1. orthorhombic B2 N1 P1 (Amm2, orthorhombic): r²SCAN+rVV10 (remark: doubtful: the cell and its end members may not have kept one structure) energy of mixing from BN and BP in the Fmm2 structure 426.7 meV/atom
2. orthorhombic B4 N3 P1 (Imm2, orthorhombic): GFN1-xTB (tight binding) (remark: doubtful: the cell and its end members may not have kept one structure) energy of mixing from BN and BP in the Fmm2 structure 241.1 meV/atom